CoGe2 (P42/mnm, no. 136) was studied in DFT-PBEsol, where its electronic DOS in a window of about ±0.2 eV centered on the Fermi energy equals 0.491 states/eV per atom.
Within DFT (LDA), AlPS2 (P2/c, no. 13) is found to have an electronic DOS in a window of about ±0.2 eV centered on the Fermi energy of 0.210 states/eV per atom.
HfNi2Si2 (I4/mmm, no. 139) (-0.5% [110] uniaxial strain) was studied in TPSS, where its electronic DOS in a window of about ±0.2 eV centered on the Fermi energy equals 0.521 states/eV per atom.
Within vdW-DF, 1T-Se2Ti (+0.75% [1-100] uniaxial strain) is found to have an electronic DOS in a window of about ±0.2 eV centered on the Fermi energy of 0.274 states/eV per atom, a ⟨v_F⟩ of 2.636 10⁵ m/s, an elastic strain energy of 0.399 meV per atom and a uniaxial tensile stress (negative in compression) of 0.692 GPa.
Within DFT-PBEsol, AgF3Mn (Pm-3m, no. 221) (at the lattice parameters of AgZnF3) is found to have an electronic DOS in a window of about ±0.2 eV centered on the Fermi energy of 0.200 states/eV per atom, a DOS spin polarization near E_F of 67.24 % and a largest atomic spin magnetic moment of 4.250 Bohr magnetons.
Within DFT-HSE06, RaCr2Bi2 (I4/mmm) (at 1.5 GPa) is found to have an electronic DOS in a window of about ±0.2 eV centered on the Fermi energy of 0.324 states/eV per atom and a largest atomic spin magnetic moment of 3.993 Bohr magnetons.
Within optPBE-vdW, C2TaW2 (R-3m, no. 166) is found to have an electronic DOS in a window of about ±0.2 eV centered on the Fermi energy of 0.393 states/eV per atom.
Within MS1, CrTaTi2 (P4/mmm, no. 123) is found to have an electronic DOS in a window of about ±0.2 eV centered on the Fermi energy of 1.405 states/eV per atom and a ⟨v_F⟩ of 3.076 10⁵ m/s.